First-principles data

AgZn18W17N36 (space group P-6m2), (111) facet; r2SCAN meta-GGA; surface energy: 1.75 J/m²
Y4Te2Se (space group R-3m), (01-12) facet; r2SCAN meta-GGA; surface energy: 0.94 J/m²
Ca2Mg2Al15 (space group R-3m), (10-14) surface; r2SCAN meta-GGA; surface energy: 0.86 J/m²
ZrGe2 (space group Cmcm), (021) facet; r2SCAN meta-GGA; surface energy: 1.11 J/m²
V7Ge (space group Pm-3), (211) facet; r2SCAN meta-GGA; surface energy: 2.74 J/m²
CaTiO3 (space group R-3), (10-14) facet; r2SCAN+rVV10; surface energy: 1.17 J/m²
monoclinic Ag2Mo2O7 (space group P21/c), (011) surface; r2SCAN meta-GGA; surface energy: 0.38 J/m²
HoMgCd (space group P-62m), (21-31) facet; r2SCAN meta-GGA; surface energy: 1.12 J/m²